First-principles data

tetragonal Ca$_{2}$NF (calcium nitride fluoride) (space group I4$_{1}$/amd, no. 141) | r2SCAN | electric field gradient (EFG) V$_{zz}$ at calcium nuclei: -6.72 ×10²¹ V/m² | η$_{Q}$(Ca): 0.63 | abs(C$_{Q}$) for Ca: 6.63 MHz | highest NQR transition frequency for Ca: 1.36 MHz | electric field gradient (EFG) V$_{zz}$ at nitrogen nuclei: -0.89 ×10²¹ V/m² | η$_{Q}$(N): 0.00
Y2Ni4GeP3 (space group P-4m2) | r2SCAN | electric field gradient (EFG) V$_{zz}$ at yttrium nuclei: 2.33 ×10²¹ V/m² | η$_{Q}$(Y): 0.90 | electric field gradient (EFG) V$_{zz}$ at germanium nuclei: -13.5 ×10²¹ V/m² | η$_{Q}$(Ge): 0.00 | abs(C$_{Q}$) for Ge: 63.9 MHz | highest NQR transition frequency for Ge: 10.7 MHz
cubic LaPt$_{4}$Bi (space group F$\bar{4}$3m, no. 216) | r2SCAN | electric field gradient (EFG) V$_{zz}$ at lanthanum nuclei: 0.00 ×10²¹ V/m² | electric field gradient (EFG) V$_{zz}$ at bismuth nuclei: 0.00 ×10²¹ V/m²
triclinic C$_{14}$H$_{12}$INTe (space group P$\bar{1}$, no. 2) | r2SCAN+rVV10 | electric field gradient (EFG) V$_{zz}$ at nitrogen nuclei: -2.92 ×10²¹ V/m² | η$_{Q}$(N): 0.74 | abs(C$_{Q}$) for N: 1.44 MHz | highest NQR transition frequency for N: 1.35 MHz | electric field gradient (EFG) V$_{zz}$ at tellurium nuclei: -94.2 ×10²¹ V/m² | η$_{Q}$(Te): 0.88
CaSnGe (space group Cmcm) | r2SCAN | electric field gradient (EFG) V$_{zz}$ at calcium nuclei: -0.96 ×10²¹ V/m² | η$_{Q}$(Ca): 0.44 | abs(C$_{Q}$) for Ca: 0.949 MHz | highest NQR transition frequency for Ca: 0.199 MHz | electric field gradient (EFG) V$_{zz}$ at tin nuclei: -2.22 ×10²¹ V/m² | η$_{Q}$(Sn): 0.56
monoclinic CoRhTe$_{4}$ (space group P2/m, no. 10) | r2SCAN+rVV10 | electric field gradient (EFG) V$_{zz}$ at cobalt nuclei: 1.95 ×10²¹ V/m² | η$_{Q}$(Co): 0.35 | abs(C$_{Q}$) for Co: 19.8 MHz | highest NQR transition frequency for Co: 4.19 MHz | electric field gradient (EFG) V$_{zz}$ at rhodium nuclei: 1.47 ×10²¹ V/m² | η$_{Q}$(Rh): 0.36
tetragonal Rb$_{4}$SiS$_{4}$ (space group P4$_{2}$/nmc, no. 137) | r2SCAN+rVV10 | electric field gradient (EFG) V$_{zz}$ at rubidium nuclei: 3.57 ×10²¹ V/m² | η$_{Q}$(Rb): 0.75 | abs(C$_{Q}$) for Rb: 11.5 MHz | highest NQR transition frequency for Rb: 6.27 MHz | electric field gradient (EFG) V$_{zz}$ at silicon nuclei: 0.41 ×10²¹ V/m² | η$_{Q}$(Si): 0.00
cubic AlCr$_{4}$S$_{8}$ (space group F$\bar{4}$3m, no. 216) | r2SCAN | electric field gradient (EFG) V$_{zz}$ at aluminum nuclei: 0.00 ×10²¹ V/m² | electric field gradient (EFG) V$_{zz}$ at chromium nuclei: -0.31 ×10²¹ V/m² | η$_{Q}$(Cr): 0.00 | abs(C$_{Q}$) for Cr: 1.14 MHz | highest NQR transition frequency for Cr: 0.569 MHz